Compound  Space group  System  Functional  Remark  Result
V_O defect in the vicinity of the interface between Al2O3 and the In-terminated (001) surface of InAs  -  1.8 Å into the amorphous Al2O3 from interface 2, the lower cation-terminated (001) face of InAs against Al2O3, at a site bonded to 3 Al  HSE06 hybrid DFT  one site in one model; one charge is only metastable; the defect moves or rebonds away from this site; not converged with the cell's size; a lower structure may be missing; this method missed its lab check; includes rebonding  mass-weighted displacement ΔQ between charge states +2 and 0 19.6 amu^½ Å
NH2/NH-terminated β-Si3N4(0001) (6.0 and 6.0 nm⁻², respectively)  -  reaction N-H* + ScCp3 → N-Sc(C5H5)2* + CpH (first ligand exchange), 1.50 nm² cell  HSE06-D3(BJ)//r²SCAN+rVV10  not checked against measurements  reaction energy from separated reactants to separated products -0.06 eV; E(separated products) − E(separated reactants) at the best site found -0.16 eV; relative energy of the adsorbed product state before desorption (separated reactants = 0) -0.47 eV; desorption energy of the gas-phase product 0.41 eV
V_O near the interface of HfO2/SiO2 on Si0.75Ge0.25(001) pseudomorphically strained to Si  -  0.7 Å into the amorphous SiO2 from interface 1, the upper (001) face of Si0.75Ge0.25 against SiO2, total charge 0, reaction: Si-Si + H2O → Si-OH + H-Si  RPBE + transition-state theory with a kT/h prefactor  one path at one site in one model; not checked against measurements  log10 of the ZPE-corrected forward rate constant in s⁻¹ at 125 °C 7.2; log10 of the ZPE-corrected forward rate constant in s⁻¹ at 400 °C 9.8; zero-point-corrected log10 of the reverse reaction rate in s⁻¹ at 125 °C -11.2; zero-point-corrected log10 of the reverse reaction rate in s⁻¹ at 400 °C -1.1
Ta4N5  I4/m, tetragonal  bound H–vacancy pair, with the vacancy on the N site,, the lowest of the inequivalent N sites, H next to 5 Ta  r2SCAN meta-GGA  not checked against measurements  binding energy Eb between the vacancy and the H interstitial (zero-point vibrations omitted, positive if binding is favourable) 1.41 eV; E_bind(H_i–vacancy) incl. ZPE (attraction positive) 1.55 eV